First-principles data

Compound & Case & Theory & Remark & Result \\
\hline
OH/NH-terminated β-Si3N4(0001) (6.0 OH/nm², 6.0 NH/nm²) & etch step (*N)2(*NH)Si(OH) + HCl(g) → (*N)2SiCl(OH)···*NH2 (HCl adding across the Si-N back bond (to *NH)), 1.50 nm² cell & HSE06-D3(BJ)//r2SCAN+rVV10 with a ωB97M-V cluster correction & not checked against measurements; the surface is metastable, as it has a lower form & initial-state adsorption energy Ead (negative for binding) -0.31 eV \\
clean Si(001) 2×1 & reaction GeH4(g) → GeH3* + H* (dissociative adsorption) at neighbouring atoms of two dimers in one row (bare Si and bare Si), 2.36 nm² cell & rev-vdW-DF2//r2SCAN+rVV10 & not checked against measurements & pre-reaction adsorption energy, negative when bound -0.40 eV; energy of the product at the best site found, relative to the separated reactants -1.86 eV \\
H-precovered 4H-SiC(000-1) surface with bilayer steps, bare only where the reaction needs open sites & reaction SiCl4(g) → SiCl3* + Cl* (dissociative adsorption; SiCl3 goes to the C atom and Cl to the Si atom) at an atom of a step's edge and a top atom bonded to it (bare Si and bare C), 2.62 nm² cell & ωB97M-V//r2SCAN+rVV10 & not checked against measurements & pre-reaction adsorption energy, negative when bound -0.52 eV; product energy referenced to the separated reactants -3.60 eV \\
clean GaAs (111)B substrate with the (2×2) surface structure & reaction H2(g) → H* + H* (dissociative adsorption) at two atoms of one trimer (bare As and bare As), 1.66 nm² cell & r2SCAN+rVV10 & not checked against measurements & pre-reaction adsorption energy, negative when bound -0.05 eV; product energy referenced to the separated reactants 0.17 eV \\
α-AlF3(01-12) at its sixfold site & ligand transfer F* + SiCl4 → Cl* + SiFCl3, which hands Cl to a top Al atom (originally bonded to 6 F; already with 2 Cl in place of as many F), 1.92 nm² cell & r2SCAN+rVV10 & not checked against measurements & binding energy of the reactant on the surface before reaction (negative if bound) -0.67 eV \\
H-covered Si(001)-2×1 & reaction GeH3SiH3(g) + H* → GeH3* + SiH4(g) (exchange with a surface group; the molecule's Ge atom gives one of its own H atoms to the leaving group, and takes the surface's) at a surface Ge atom next to Ge, 2.36 nm² cell & rev-vdW-DF2//r2SCAN+rVV10 & not checked against measurements & reactant Ead (negative for exothermic adsorption) -0.35 eV; E(separated products) − E(separated reactants) -0.44 eV; energy of reaction with all products still adsorbed, relative to the isolated reactants -0.61 eV; energy of desorption of the volatile reaction product 0.17 eV \\
amorphous Si2N2O with surface concentrations [NH2] = 1.7 nm⁻², [OH] = 3.4 nm⁻² and [NH] = 3.4 nm⁻² & etch step (*NH)2(*O)Si(OH) + HF(g) → (*NH)(*O)SiF(OH) + *NH2 (HF breaking the Si-N back bond), at the Si that starts bonded to O at 1.62, O at 1.66, N at 1.70 and N at 1.73 Å, whose 1.73 Å bond breaks, 1.18 nm² cell & RPBE//r2SCAN+rVV10 & not checked against measurements; one patch of a glass that a learned potential made; one site of one small amorphous model; the surface is metastable, as it has a lower form & initial-state adsorption energy Ead (negative for binding) -0.42 eV; product energy relative to the separated reactants at the best site found -0.60 eV \\
α-cristobalite SiO2(101) terminated by 4.9 non-geminal single silanol groups per nm² & reaction O-H* + AlCl3 → O-AlCl2* + HCl (first ligand exchange), 1.63 nm² cell & r2SCAN+rVV10 & not checked against measurements & pre-reaction adsorption energy, negative when bound -1.72 eV; energy of reaction between isolated reactants and isolated products -1.33 eV; E(adsorbed products) − E(separated reactants), before desorption -1.69 eV; desorption energy of the volatile product 0.36 eV \\
fluorinated (10-10)-oriented wurtzite ZnO, fluorine areal density 11.9×10¹⁴ cm⁻² & etch step *ZnF2 + HF(g) → *ZnF2-F + H (on 1 O) (HF splitting its H-F bond), 1.34 nm² cell & r2SCAN+rVV10 & not checked against measurements; the surface is metastable, as it has a lower form & binding energy of the reactant on the surface before reaction (negative if bound) -0.62 eV; energy of reaction, separated reactants to product -0.92 eV \\
clean Ge(001)-2×1 & reaction SbH3(g) → SbH2* + H* (dissociative adsorption) at neighbouring atoms of two dimers in one row (bare Ge and bare Ge), 2.56 nm² cell & RPBE//r2SCAN+rVV10 & not checked against measurements & pre-reaction adsorption energy, negative when bound -0.18 eV; product energy referenced to the separated reactants -0.94 eV \\
bare rutile-phase TiO2(110) slab & etch step PF3(g) → F (on 1 Ti) + PF2 (on 1 O and 1 Ti) (PF3 breaking its P-F bond), 1.15 nm² cell & HSE06-D3(BJ)//r2SCAN+rVV10 & not checked against measurements; sensitive to the slab's thickness & binding energy of the reactant on the surface before reaction (negative if bound) -0.61 eV; energy of reaction, separated reactants to product -1.70 eV \\
fluorinated monoclinic HfO2(-111), with 18.3 F per nm² & ligand transfer F* + BBr3 → Br* + BFBr2, which hands Br to a top Hf atom (originally bonded to 5 F and 3 O), 1.31 nm² cell & HSE06-D3(BJ)//r2SCAN+rVV10 & not checked against measurements; the starting site has a lower form; the surface is metastable, as it has a lower form & binding energy of the reactant on the surface before reaction (negative if bound) -0.59 eV; ΔEr between separated reactants and separated products, surface in its lowest-lying structure found -0.33 eV \\